Simulation summary

RPBE run on Cr5Si(01-12) (space group P-3m1, No. 164) finished: adsorption energy of O by RPBE = -1.64 eV
r2SCANh run on Ba2TiS4 (space group Pnma, No. 62), spin-paired calculation finished: theoretical least direct gap = 3.03 eV, density = 3.84 g/cm³
r2SCAN+rVV10 run on AgHg2AlSe4 (space group I-42m) finished: energy of a vacancy of Se in a face = 1.48 eV
HSE run on BaTe3 (space group P-421m, No. 113) finished: theoretical least direct gap = 1.59 eV, theoretical band gap with spin-orbit coupling = 1.40 eV